Simulation summary

According to DFT (LDA), lead magnesium sulfide (PbMgS2) (space group No. 156) has an electron effective mass of 0.42 m0.

According to r2SCAN+rVV10, calcium tin titanium oxide (CaSnTi2O6) (space group No. 25) (remark: doubtful) has an electron effective mass of 1.13 m0.

According to DFT-r2SCAN, rock salt NdSe has a magnetization M of 1.8 μ_B/atom.

At the PW91 level, In8GeSiO16 (space group No. 2) (remark: doubtful: it includes the strain energy of another functional's geometry) shows a formation energy of -1.6 eV per atom.